First-principles data

crystal, space group, system, method, result
monoclinic Te2O2SeS, "Pm, no. 6", +2% biaxial strain parallel to (001), r2SCAN+D3(BJ), mean atomic volume 20 A^3/atom
triclinic C6H6I2N2O, "P-1, no. 2", -, LDA, calculated VBM–CBM gap 1.9 eV